Computed values

beta-carborundum, substitutional Cu on the Si site (Cu_Si), 3C polytype, charge -2, spin 1/2, about C1 symmetry, nucleus: Cu with 4 C at 2.01 to 2.04 Å, part of the defect and with the most spin / HSE06 (remark: transition-metal guests' couplings missed their lab check; much of the isotropic part may be the PAW potential's error; the orbital term is left out, and may be large) / ⁶³Cu HFC principal component of least magnitude: 21.9 MHz / ⁶³Cu hyperfine A-tensor eigenvalue with the second-largest absolute value: -59.5 MHz / largest-magnitude principal value of the ⁶³Cu hyperfine tensor: -416 MHz / core spin-polarization contribution to A_iso(⁶³Cu): -121 MHz
hydroxylated monoclinic HfO2 (-111) with terminal and bridging OH densities of 2.3 and 2.3 nm⁻² respectively, reaction O-H* + PCl3 → O-PCl2* + HCl (first ligand exchange), simulation cell of area 1.31 nm² / r2SCAN+rVV10 (remark: not checked against measurements) / adsorption energy prior to reaction (negative values indicate binding): -0.93 eV / reaction energy with reactants and products at infinite separation: -1.37 eV
gaseous Hf(OtBu)2, name: bis(tert-butoxo)hafnium / binary-encounter-Bethe (BEB) theory on G0W0 levels//ωB97X-D3(BJ) (remark: not checked against measurements) / electron-impact TICS at 50 eV: 31.1 Å² / electron-impact TICS at 70 eV: 32.6 Å² / electron-impact TICS at 100 eV: 31.5 Å² / electron-impact TICS at 200 eV: 24.9 Å² / electron-impact TICS at 500 eV: 14.6 Å² / electron-impact TICS at 1000 eV: 8.84 Å²
elementary step CH3CH(CH3)O* → CH3C(CH3)O* + H* at the Si/Ti-terminated (0001) surface of Ti5Si3 / optB88-vdW//rev-vdW-DF2 (remark: the same calculation in rev-vdW-DF2 missed its lab check; the program warned about an electronic state; the barrier may be too low, as DFT didn't follow the whole path) / activation energy (E_a) relative to the adsorbed reactant state: 1.12 eV
Ni2Al3 (P-3m1), Co migration by the vacancy mechanism, on Ni's site, paired with a vacancy of Ni / optB86b-vdW on r2SCAN geometries (remark: not checked against measurements) / vacancy–solute binding energy, positive for attraction: 0.03 eV
ordered Hf0.5Zr0.5O2 (#7), vacancy-La pair (V_O–La_Hf), polar orthorhombic phase, Hf and Zr in alternate (001) planes, charge -3, on the O site with 2 Hf at 2.04 to 2.13 Å and 1 Zr at 2.17 Å, atom: Zr with 6 O at 2.07 to 2.58 Å, 2.0 Å from the defect / r2SCAN (remark: the vacancy's electrons may be shared out unevenly) / ground-state q_Bader(Zr): 1.81 e / change in Zr Bader charge relative to the perfect crystal: -0.86 e
amorphous Al2O3 capacitor with TiN(001) electrodes and 5.2 excess O atoms per nm², N atom (bonded to 5 Ti at 2.04 to 2.20 Å; 2.3 Å from the defect's centre; in the electrode's outer plane) at Si on Al's site (2.2 Å into the amorphous Al2O3 from the electrode's outer plane) in a stack / PBEsol ΔSCF on r2SCAN geometries (remark: atoms' shifts narrowly missed their lab check; one small model of the interface; the stack has a lower, rebuilt form) / N 1s core-level shift relative to the same atom in the defect-free structure: 0.06 eV / contribution of initial-state effects to the nitrogen 1s XPS shift compared with the same atom without the defect: 0.06 eV / N 1s ΔBE, final-state part (with defect minus without, same atom): 0.00 eV
α-aluminium oxide (#167), Zr-Cl pair (Zr_Al–Cl_O), charge +1, spin 1/2, about C1 symmetry, nucleus: O with 3 Al at 1.85 to 2.04 Å and 1 Zr at 2.20 Å, 2.2 Å from the atom with the most spin / PBEsol on HSE06 geometries / Fermi contact hyperfine coupling a_iso of ¹⁷O: -2.42 MHz / anisotropic ¹⁷O hyperfine coupling constant b (A∥ = a + 2b): -3.38 MHz / ¹⁷O quadrupole coupling constant: 2.18 MHz / Voronoi spin population of the atom: 0.039 electrons
an extra Ir atom in amorphous Ga2O3, charge +1, mean over cells' lowest sites / r2SCAN (remark: this method missed its lab check; a learned potential made the glass) / nearest-neighbour distance from Ir: 1.98 angstrom
β-trisilicon tetranitride (#176), Mg-Hf pair (Mg_Si–Hf_Si), spin state with total moment 0 μB for defect charge 0 and 1 μB for defect charge -1 / HISS (remark: a lower electronic state was found; one vibration describes it poorly; such barriers missed their lab check, and real ones can be far lower) / classical barrier to hole trapping by the defect in charge state -1, from configuration-coordinate curves: 0.41 eV / E_b (Marcus), hole capture, q = -1: 0.26 eV
diffusion of the pair of substitutional Cu and a vacancy on Al sites along the coincidence interface of Al3Sc(111) with O-terminated α-quartz SiO2(0001), near-coincidence 3:4 cell, rotated through 30°, SiO2 layer under 1.7% and 1.7% in-plane strain / r2SCAN (remark: this method missed its lab check; an idealized interface; a lower structure may exist) / E_m along [10-1]: 1.97 eV / E_m along [-12-1]: 1.97 eV / lowest-direction migration energy relative to bulk: 0.82 eV / migration barrier in the easiest direction minus the bulk's, plus the segregation energy: -1.36 eV
Zn in place of one Ru atom in the top plane of the Ru(10-11) surface / rev-vdW-DF2 (remark: this method missed its lab check on pure metals) / ΔE_sub (Zn from Zn(s), Ru to Ru(s)): -0.93 eV / solute segregation energy (zero at the corresponding site 4.4 Å deep, negative where this site is more stable): -1.43 eV
hexagonal lanthanum(III) oxide, O-Hf pair (O_i–Hf_La), charge 0, spin 1/2, about Cs symmetry, nucleus: Hf with 5 O at 2.00 to 2.11 Å, part of the defect, 3.32 Å from the atom with the most spin / r2SCAN on HSE06 geometries (remark: this charge is never the stable one; the isotropic part lacks core polarization) / ¹⁷⁷Hf isotropic hyperfine parameter a_iso: -8.86 MHz / ¹⁷⁷Hf anisotropic hyperfine parameter b (A∥ = a + 2b): 1.85 MHz
CH2CHC* → CHCHC* + H* on Pt(111) / optB88-vdW//rev-vdW-DF2 (remark: the same calculation in rev-vdW-DF2 missed its lab check) / activation energy (E_a) relative to the adsorbed reactant state: 1.19 eV
titanium (#194), vacancy-mediated Fe diffusion, on the Ti sublattice, in a pair with one Ti vacancy / r2SCAN (remark: not checked against measurements) / vacancy–solute binding energy, positive for attraction: 0.14 eV
cleavage of the Si–N bond of the silicon nitride cluster model Si(NH2)2(OH)-NHSiH3 by HF in aqueous solution, no further explicit waters, etchant at 1 mol/L, associative path / ωB97M-V/SMD//B3LYP-D4 (remark: this method missed its lab check; probably overstates the barrier, as another protonated group would leave first; ωB97M-V's Si-N barriers are far below those from measured etch rates) / Gibbs free energy of activation ΔG‡ at 25 °C for the greatest climb from the reactants or any previously reached minimum: 116.7 kJ/mol / common logarithm of the transition-state theory (TST) rate per bond per second in 1 molar etchant at 25 °C: -7.6 / Eyring log(k_2/M⁻¹ s⁻¹) per bond at 25 °C and infinite dilution: 5.3
aqueous H2O2 with HF oxidizing the Ge-Ge bond of the germanium model cluster Ge(GeH3)3-GeH3, 3 extra explicit H2O, preassociated etchant at 1 mol/L, concerted oxidation / PBE0-D3(BJ)/SMD//B3LYP-D4 (remark: this method missed its lab check; the change with temperature is unreliable; B3LYP-D4 and ωB97M-V disagree, so the saddle may be misplaced; ωB97M-V's barriers for Ge and SiGe are far above those from measured etch rates) / log10 of the per-bond transition state theory rate in s⁻¹ at 80 °C with 1 M preformed etchant complex: -9.6
elemental silicon (#227), (111) cleavage through a layer of interstitial Ni, 1.95 Ni atoms/nm² (1 per 4 primitive surface cells), charge-neutral supercell, cleaved between atomic layers 2.36 Å apart / r2SCAN+rVV10 on r2SCAN geometries (remark: not checked against measurements; may depend on the slab's thickness; less certain, as the guest may lift the face's reconstruction) / change in relaxed cleavage energy per nickel atom (energy of segregation from the crystal to the cleaved surface, negative means embrittlement): -1.15 eV / relative change in relaxed W_sep vs. the pure crystal: -10.9 % / relaxed cleavage energy (sum over both faces): 2.94 J/m^2
W (Pm-3n), La migration by the vacancy mechanism, on W's site, paired with a vacancy of W / RPBE on r2SCAN geometries (remark: the same calculation in r2SCAN missed its lab check on differences between solutes) / diffusion activation energy at the equilibrium vacancy concentration: 4.93 eV / extrinsic diffusion activation energy (fixed vacancy concentration): 1.46 eV
α-cristobalite SiO2(101) with 4.9 single silanols per nm², band of the bend of CH bonded to two C (mixed with the C-C stretch of CH bonded to two C; the highest in wavenumber of 8 such; one mode per cell) at the reacting site after the step O-H* + SiPh(OMe)3 → O-SiPh(OMe)2* + MeOH, 1.6 nm² cell / r2SCAN+rVV10 (remark: not checked against measurements; the product may have lower forms) / IR intensity per cell from the dynamic dipole normal to the surface: 7.0 km/mol
pristine (10-10) face of AlN, ordered monolayer of the amine C6H7N (R-NH2 → RNH2*, R = phenyl) / r2SCAN+rVV10 on rev-vdW-DF2 geometries (remark: this kind of calculation missed its lab check; at one density or more, protons moved, so the layer isn't quite the equation's product) / grafting density giving the lowest per-molecule energy (of 2.59, 3.24 and 4.32): 3.24 molecules/nm²
hexagonal germanium oxide, H-Hf pair (H_i–Hf_Ge), in the q = +1 charge state / r2SCAN (remark: such values missed their lab check) / O 1s E_B(defective) − E_B(pristine) in the initial-state picture for an atom 0.9 Å from the defect centre: 1.99 eV / O 1s E_B(defective) − E_B(pristine) in the initial-state picture for an atom 2.3 Å from the defect centre: 0.28 eV / Ge 2p E_B(defective) − E_B(pristine) in the initial-state picture for an atom 2.6 Å from the defect centre: 1.13 eV / initial-state O 1s core-level binding-energy shift relative to the perfect crystal, averaged over 2 atoms 2.9 Å from the defect center (3rd highest value among 3 site types at that distance): 0.21 eV / initial-state O 1s core-level shift (ΔBE) from pristine bulk for one atom in the shell 2.9 Å from the defect center, ranked 2nd of the shell's 3 site classes by decreasing value: 0.78 eV / oxygen 1s initial-state core-level shift (CLS) in binding energy with respect to the pristine crystal, for the one atom with the highest value among 3 inequivalent types 2.9 Å from the center of the defect: 1.14 eV
amorphous Ga-Zn-O with Ga:Zn = 1:5, O atom (bonded to 4 Zn; 3.79 Å from the defect) at an O vacancy (charge +2; the missing O was bonded to 4 Zn; nearest metals Zn at 2.3 Å, Zn at 2.4 Å, Zn at 2.6 Å, Zn at 3.3 Å and Zn at 3.4 Å) / HSE06 on r2SCAN geometries (remark: such values missed their lab check; a learned potential made the glass; the sign means little, as η is near 1) / C_Q (e²qQ/h) of ¹⁷O: 1.06 MHz
amorphous In-Ga-Zn oxide (In:Ga:Zn = 2:1:1), O atom (of those within 4 Å) whose 1s level changes most at an O vacancy holding one H (charge +1) / HSE06 on r2SCAN geometries (remark: such values missed their lab check; a learned potential made the glass; some sites include a lasting rearrangement of the glass) / 5-site mean of the magnitude of C_Q = eQV_zz/h for O-17 bound to 3 In and 1 Ga: 2.38 MHz